Calculated properties

- single S atom inserted into amorphous WN, in one cell, at the highest saddle of the easiest endless path, with nearby atoms N 2.31, W 2.33, W 2.36, N 2.39, W 2.42, N 2.57, N 2.59, W 2.64, W 2.84 Å away: r²SCAN (remark: a learned potential made the glass) imaginary local-mode frequency of S with the host fixed, lowest of three 42 cm⁻¹, intermediate of the three vibrational eigenfrequencies of the S atom in a static host 349 cm⁻¹, S vibrational frequency (frozen host, highest of three modes) 436 cm⁻¹